Simulation summary

Formula	Symmetry	Method	Remark	Calculated band gap [eV]
ordered MgSe<sub>0.75</sub>S<sub>0.25</sub>	R3m	DFT-HSE06	-	3.63
Ho10In3Bi3	P-62m	r2SCAN+rVV10	4f levels left out	0.00
SrCa2WN4	Pbca	DD-RSH-CAM with spin-orbit coupling	-	4.39
Au1 Li6	Cmcm	DFT-r2SCAN	-	0.00
Cu2 S2 Se1 Si1	Imm2	DFT-HSE06	-	1.27
Nb5 Te4	I4/m	DFT-r2SCAN	-	0.00
AuCdIn	F-43m	DFT-r2SCAN	-	0.00
Fe6 Ga6 Tb1	Immm	DFT-r2SCAN	4f levels left out	0.00